Compound	Space group	Case	Method	Remark	Strain-induced shift in formation energy for charge state q = 0, uniaxial stress along [100], ε = -1% [meV]
beta-gallium oxide	C2/m	Li–S complex (Li_{Ga}–S_{O}), minimum-energy configuration at every charge state	HSE	a charge isn't stable at this strain; not checked against measurements	50